compound, space group, system, method, remark, result
CrMnO6Y2(0 1 0) surface, P21/c, 8.5 Å slab, r2SCAN+rVV10, not the ground state, ionization potential 4.7 eV
MgSe2Zn, Pna21, -, PBEsol, -, bulk modulus 55 GPa